wurtzite gallium nitride, tin–vacancy complex (SnGa–VN), minimum-energy configuration at every charge state by HSE06 hybrid DFT (remark: it may have changed its form; not checked against measurements) → change in defect formation energy at -2% biaxial strain in the (001) plane for charge state +1, with the Fermi level at the VBM 89 meV